{"formula": "Y2Au2Zn2Hg", "sg": "C2/m", "xc": "DFT (LDA)", "remark": "doubtful: it includes the strain energy of another functional's geometry", "energy of mixing from Y2Au2Zn3 and Y2Au2Hg3 in the C2/m structure [meV/atom]": -19.00}